Calculated properties

Formula & Space group & System & Functional & DOS within ~0.4 eV of E_F [states/eV per atom] \\
\hline
Rh2Sb & Pnma & neutral Sb-on-Rh antisite (site 2 of 2), 24 atoms per supercell & DFT-LDA & 0.550 \\